We ran r2SCAN+rVV10 on a Ge dangling bond bonded to two Si atoms and one Ge atom near the interface between SiO2 and fully relaxed Si0.75Ge0.25(001) (0.9 Å into the Si0.75Ge0.25 from interface 1, total charge 0, reaction: Ge• + HF → Ge-F + H) (remark: one path at one site in one model; the released atom ends up bonded, not free; the products have a lower arrangement; not checked against measurements) and found that its EFS relative to neutral DB + HF(g) is 0.04 eV.